Computed values

Compound, Symmetry, Case, Theory, Remark, Conduction-band effective mass [m_0]
Sr2LiO2I, #166, -, r²SCAN, -, 0.48
YScIn2N4, #119, -, mBJ, -, 0.25
In3Ga2AlP6, #6, shear strain of +4.5% between the [010] and [100] directions, r²SCAN, doubtful, 0.13
BaBi2O4, #227, with the lattice vectors of BaLu2O4, GGA-PBEsol, -, 0.40